Calculated properties

formula & space group & case & theory & result \\
\hline
BaSrMg2O8 & C2 & 1 + 1 superlattice & DFT-PBEsol & formation energy -1.74 eV per atom \\
BaSiGe & P2/m & 1 + 1 superlattice & MS2 & electronic DOS in a window of about ±0.4 eV centered on the Fermi energy 0.204 states/eV per atom \\